DFT results

Within MACE-MPA-0+D3(BJ) (machine-learned potential), Ge$_{5}$SiN$_{8}$ [I$\bar{4}$] ((001)-plane biaxial strain: +3%, cell clamped out of plane) is found to have a strain energy of 25.89 meV per atom and a mean biaxial stress (tension positive) of 11.62 GPa.